Crystal & System & Method & Result \\
\hline
the gas-phase protolysis Ti(OH)3Br + H2O → Ti(OH)4 + HBr & - & ωB97X-D3(BJ) & length of the new titanium–oxygen bond in the first reaction product 1.80 angstrom; Ti–O Mayer bond order in the first product (new bond) 1.05; q$_{Hirshfeld}$(Ti) in product 1 0.70 e; d(H–Br) of the new bond in the second product 1.42 angstrom; second-product Mayer bond order for the newly created H–Br bond 0.99 \\
the fourth transition state in the aqueous cleavage of the Ti-O bond of Ti(OH)F2-OTi(OH)3 (a cluster model of TiO2) by H3PO4 & 3 further explicit waters, etchant at 1 mol/L, a path on which the metal first binds the new group; at this point: Ti-O breaks & B3LYP-D4/C-PCM & length of the Ti–O bond to the leaving group 3.027 angstrom; absolute value of the imaginary frequency 49 cm^-1 \\
gas-phase protolysis Ti(N(CH3)2)3Cp + CH3OH → Ti(N(CH3)2)3(CH3O) + CpH & - & ωB97X-D3(BJ) & length of the new titanium–oxygen bond in the first reaction product 1.82 angstrom; Ti–O Mayer bond order in the first product (new bond) 0.89; q$_{Hirshfeld}$(Ti) in product 1 0.53 e; d(H–C) of the new bond in the second product 1.11 angstrom; second-product Mayer bond order for the newly created H–C bond 0.92 \\